Simulation summary

Crystal	Space group	Method	Remark	Highest zone-center phonon frequency [cm⁻¹]
Ti3MoIr2	Cmmm	GGA-PBEsol	without LO-TO splitting	296